formula, symmetry, system, theory, remark, ΔE_sub [eV]
zinc-blende GaP, F-43m, "Te substituting for P, 1 in 16", PBEsol, -, 1.5
LaYNb2O8, C2, "Ti substituting for Nb (site 2 of 2), 1 in 4", PBEsol, -, 1.8
wurtzite-stannite Cu₂CdGeS₄, No. 31, "P on the S site (P_S) (site 2 of 3), 1/16 substitution", PBE, -, 1.1
Ge₇Si₅, No. 1, "Bi on the Ge site (Bi_Ge) (next to 3 Ge and 1 Si), 1/21 substitution", r2SCAN+rVV10, doubtful: it includes the strain energy of another functional's geometry, 1.6
Ge₅SiC₂, No. 156, "Ga on the Ge site (Ga_Ge) (next to 3 Ge and 1 Si), 1/20 substitution", LDA, doubtful: it includes the strain energy of another functional's geometry, -0.3
FePtNi₆, No. 225, "Cu on the Fe site (Cu_Fe), 1/4 substitution", AM05, doubtful: it includes the strain energy of another functional's geometry, 0.0
rutile SnO₂, -, "Cl on the O site (Cl_O), -0.8% (001) epitaxial strain, dopant fraction 1/16", PBEsol, -, 4.0
CsKHCl, No. 99, "Br on the Cl site (Br_Cl), 1/8 substitution", r2SCAN+D3(BJ), doubtful: it includes the strain energy of another functional's geometry, 0.3
bct Sn, No. 139, "substitutional As impurity (As_Sn), 1/32 substitution", r²SCAN, doubtful: it includes the strain energy of another functional's geometry, -1.0
Ge₂Si, No. 74, "As on the Ge site (As_Ge) (next to 4 Ge), 1/20 substitution", PBEsol, doubtful, 0.5
In₂AlGaSb₃As, No. 1, "Hg on the In site (Hg_In) (next to 1 As and 3 Sb), 1/8 substitution", LDA, doubtful: it includes the strain energy of another functional's geometry, 0.7
Ba₂NbTiO₆, No. 123, "P on the O site (P_O) (next to 2 Ti), 1/24 substitution", MACE-MPA-0 (machine-learned potential), -, 6.0
Cd₅S₄Se, No. 8, "Mn on the Cd site (Mn_Cd) (site 3 of 5), 1/15 substitution", WC, doubtful: it includes the strain energy of another functional's geometry, 0.3
Zr₂CN, No. 123, "B on the N site (B_N), 1/8 substitution", PBE, -, 2.6
NbCrN, No. 129, "Mn on the Cr site (Mn_Cr), 1/8 substitution", r²SCAN, doubtful, 0.4
Sn3Ge4SeTe6, Cm, "Al substituting for Ge (site 1 of 4), 1 in 12", rev-vdW-DF2, doubtful: it includes the strain energy of another functional's geometry, 0.1
WMoSe2Te2, P-6m2, "Bi substituting for Te, 1 in 8", PBEsol, doubtful: it includes the strain energy of another functional's geometry, 1.2
In₂Al₂N₃P, No. 25, "Mg on the Al site (Mg_Al) (next to 2 N), 1/8 substitution", PBEsol, -, 0.4
CaCuP, No. 194, "Cd on the Cu site (Cd_Cu), 1/8 substitution", r²SCAN, -, 1.5
HfSSe, No. 156, "Br on the Se site (Br_Se), 1/9 substitution", PBEsol, doubtful: it includes the strain energy of another functional's geometry, -0.3
Si₂CGe, No. 156, "N on the C site (N_C) (site 1 of 2), 1/8 substitution", PET-OMAD-S (machine-learned potential), -, -0.1
Mg₃ZnO₄, No. 25, "Cl on the O site (Cl_O) (site 3 of 4), 1/16 substitution", SevenNet-0 (machine-learned potential), -, 3.8
SiGe, P3m1, "As substituting for Ge (site 2 of 6), 1 in 18", PBEsol+D3(BJ), doubtful: it includes the strain energy of another functional's geometry, 0.6
NiCu₂, No. 225, "Co on the Ni site (Co_Ni), 1/8 substitution", AM05, doubtful: it includes the strain energy of another functional's geometry, 0.8